Computed values

DFT-HSE06 predicts that monoclinic CsCuTe (cesium copper telluride) [P21/m, #11] has a highest Gamma-point phonon wavenumber of the calculated cell of 276.4 cm-1. DFT-HSE06 predicts that orthorhombic AlBAs2 [Pmn21, #31] has a highest Gamma-point phonon wavenumber of the calculated cell of 625.8 cm-1. PET-OMat-S (machine-learned potential) predicts that tetragonal intermetallic Ti2CoGa3 [P4/mmm, #123] has a highest Gamma-point phonon wavenumber of the calculated cell of 286.9 cm-1. SevenNet-0 (machine-learned potential) gives orthorhombic YBiOS2 [Ima2, #46] a highest Gamma-point phonon wavenumber of the calculated cell of 488.4 cm-1.